Computed values

Calculations on a Zn atom (bonded to 4 O; 2.77 Å from the defect) at an O vacancy holding two H (charge +2; as one H on metal and a hydroxyl; the missing O was bonded to 1 Ga and 2 Zn; nearest metals Ga at 1.9 Å, Zn at 2.0 Å, Zn at 2.5 Å, Ga at 3.3 Å and Zn at 3.4 Å) in In-Ga-Zn oxide (amorphous, 1:1:2 metal atomic ratio) with r²SCAN (remark: not checked against measurements; a learned potential made the glass; without the cell's charged background, about 0.2 eV higher per unit of positive charge; with the core hole its sign may differ) yield an initial-state chemical shift of the Zn 1s binding energy from its mean in the defect-free film of 0.45 eV and an initial-state contribution to the Zn 1s binding energy shift, referenced to the same atom with no defect present of 0.68 eV.

With r²SCAN, we obtain for Cd on Ga's site next to a vacancy of Ga in wurtzite GaN (P63mc) (net spin 2 μB at charge +2 and 1 μB at charge +1) (remark: the same atoms are lower as another defect; one charge would lose its carrier to a band; from an extrapolated curve; such barriers missed their lab check, and real ones can be far lower) an activation barrier for capture of an electron at charge +2, Marcus model of 2.00 eV and a non-radiative hole-capture barrier by Marcus theory, starting from charge state +1 of 0.13 eV.

Calculations on an O atom (of a hydroxyl; neighbours Zn at 2.02 Å (which has 4 O), Zn at 2.06 Å (4 O), In at 2.20 Å (5 O); H at 0.990 Å; 0.99 Å from the defect) at interstitial H (charge +1; as a hydroxyl; nearest metals Zn at 2.4 Å, Zn at 2.4 Å, Zn at 2.6 Å, Zn at 2.6 Å and In at 2.6 Å) in amorphous In-Zn oxide (In:Zn = 1:3) (1 eV broadening, energy scale calibrated to ZnO's measured peak) with LAK with a full core hole on r2SCAN geometries (remark: not checked against measurements; a learned potential made the glass) yield a σ_peak of the O K-edge absorption (single peak) of 1.58 Mb.

Calculations on SiH2I adsorbed on Si-terminated tetragonal MoSi2(112) precovered with 3.6 (Cp) per nm² (1.65 nm² cell) with RPBE//rev-vdW-DF2 (remark: the same calculation in rev-vdW-DF2 missed its lab check on clean surfaces; the layer rearranges into a higher form than its reference, and a lower one may exist; the search may have missed a lower arrangement of the layer) yield an E_form (ref. SiH4(g), HI(g), H2(g)) of 0.42 eV.

Calculations on the band of the Al-O stretch of OH bonded to two Al and Ru (one mode per cell) at the reacting site after the step O-H* + RuCp2 → O-Ru(C5H5)* + CpH on hydroxylated α-Al2O3(0001) (15.3 bridging OH/nm²) (1.4 nm² cell) with rev-vdW-DF2 (remark: not checked against measurements; the product may have lower forms; less sure, as it couples to atoms that were held) yield a surface-normal component of the infrared intensity per cell of 64 km/mol.

Calculations on an ordered monolayer of the aminosilane C10H17NSi (O-H* + R-SiMe2(NMe2) → O-SiMe2R* + HNMe2, R = phenyl) on Si(111), with one OH on each top Si atom (2.23 molecules per nm², 2 per cell) with r2SCAN+rVV10 on rev-vdW-DF2 geometries (remark: not checked against measurements) yield a SAM formation energy per molecule vs the unfunctionalized surface and gas-phase precursor (negative if exothermic) of -1.04 eV.

With HSE06 on r2SCAN geometries, we obtain for a Ga atom (bonded to 5 O at 1.91 to 2.03 Å) in indium gallium oxide (amorphous, 1 In per 2 Ga) (defect-free, quenched sample 3) (remark: such values missed their lab check; a learned potential made the glass) a gallium-71 quadrupolar coupling C_Q of 16.0 MHz.

With rev-vdW-DF2//r2SCAN+rVV10, we obtain for the etch step (*Ge)2GeBr2 + Br(g) → (*Ge)GeBr3 + *Ge• (Br• breaking the Ge-Ge back bond; once the site has reacted with 1 HBr) on germanium (100)-(2×1) with a single hydrogen on each dimer atom (1.28 nm² cell) (remark: r2SCAN+rVV10 missed its lab check on barriers; a barrierless path may exist; its electronic state is in doubt; semilocal DFT tends to lower or remove radicals' barriers; the path was followed in a higher electronic state; the saddle covers only part of the step; without the halogen atom's spin-orbit coupling) a transition-state energy relative to the separated reactants of -1.41 eV.

With DD-r2SCAN, we obtain for a defect pair of a F dopant on a C site and a Ga dopant on a Si site in 4H-SiC (in its lowest form at each charge) (remark: not checked against measurements) a P_min (q = 0), lowest principal value of the elastic dipole tensor P_ij (P > 0 for expansion) of -1.6 eV, an intermediate eigenvalue of the elastic dipole tensor in charge state 0 (positive for lattice expansion) of 10.5 eV and a largest principal value of the elastic dipole tensor in charge state 0 (positive for lattice expansion) of 27.0 eV.

With r2SCAN-D4/SMD//B3LYP-D4, we obtain for Hf-O bond breaking by H3PO4(aq) in HfO2 modeled as a Hf(OH)F2-OHf(OH)3 cluster (3 further explicit waters, etchant at 1 mol/L, a path on which the metal first binds the new group) (remark: this method missed its lab check; no saddle was found, so a constrained structure stands in for it; in ωB97M-V/SMD it lies below a neighboring minimum, so is no barrier from that side; includes the metal's uptake of water; the metal may hold too few waters; forms with a further bridge, which can be much lower, were left out) a free energy of the third transition state (Hf-O bond breaking) with respect to the isolated reactants at 25 °C of -113.4 kJ mol⁻¹.

Calculations on an O vacancy with added F near the interface of amorphous Al2O3 on amorphous InGaZnO4 (0.7 Å into the amorphous InGaZnO4 from interface 2) with HSE06 (remark: one site in one model; a lower structure may be missing; not checked against measurements) yield a binding energy of F relative to interstitial F at 6.3 Å into the amorphous InGaZnO4, positive for bound, E_F at the a-InGaZnO4 VBM of 2.30 eV.

Calculations on CsCl-structure NiAl(110) / 7-plane N-terminated rock-salt TaN(111) / CsCl-structure NiAl(110) (listed from the bottom up, matched at 8:11:8 surface cells, strained by up to 2.4%, each crystal's close-packed rows turned from the last one's by 8° then 8°) with RPBE (remark: the same calculation in r2SCAN missed its lab check; an idealized interface; a layer is distorted or partly rebuilt; counted to the lower form of the bare face) yield an adhesion work of the lower NiAl–TaN interface of 0.74 J/m².

Calculations on a Zn atom (bonded to 4 O; 3.91 Å from the defect) at interstitial H (charge -1; as H on metal; nearest metals Zn at 1.6 Å, Zn at 1.7 Å, Zn at 2.0 Å, Zn at 2.7 Å and Zn at 3.4 Å) in gallium zinc oxide (amorphous, 1 Ga per 2 Zn) with HSE06 on r2SCAN geometries (remark: such values missed their lab check; a learned potential made the glass; usually not the lowest form at this charge) yield a ⁶⁷Zn quadrupolar coupling constant C_Q of -19.0 MHz.

Calculations on Rh/Au(111) (single adatom) with r2SCAN+rVV10 (remark: functionals disagree on its spin) yield a nearest-neighbour distance to Au at the saddle point for the most facile hop of 2.56 Å, a transition-state height above the clean surface's topmost atom, for the lowest-barrier hop of 1.84 Å, a Bader partial charge at the lowest-barrier hop's transition state of 0.20 e and a magnitude of the Hirshfeld atomic spin population N↑ − N↓ of the adatom at the easiest hop's saddle point of 1.25 Bohr magnetons.

Calculations on one H atom on suspended monolayer hexagonal BN with a 21.8° tilt boundary composed of pentagon and heptagon rings that has B–B bonds (the relaxed defect's two sides differ, and one is called the upper, where it lands from above) with r2SCAN+rVV10 yield a guest harmonic frequency ω (highest mode, sheet held rigid) of 1676 cm^-1, a 2nd highest harmonic wavenumber of the guest with the sheet frozen of 1291 cm^-1 and a 3rd highest guest harmonic frequency in the rigid-membrane approximation of 993 cm^-1.

With rev-vdW-DF2, we obtain for out-diffusion of H at Si-terminated C49-TiSi2(021) (axes a < c < b, the most weakly bound atom of an adsorbed layer of 9.8 H atoms/nm² (8 per cell), with the others left on the surface, from its most stable site up to 2.37 Å deep to that on the surface) (remark: not checked against measurements; the real surface would probably be partly covered by its own adatoms; metastable, as a structure with another adatom moved lies lower; not the effective barrier, as the route passes a lower minimum that would trap the atom) a saddle-point energy relative to the initial site, ZPE not included of 0.05 eV.